Calculated properties

- Ru3V4W in Pmmm: DFT-r2SCAN d ln M/d ln V 5.86, hydrostatic bulk modulus 260 GPa
- BaCrF6In in P3m1: r2SCAN+U d ln M/d ln V 0.00, hydrostatic bulk modulus 46.4 GPa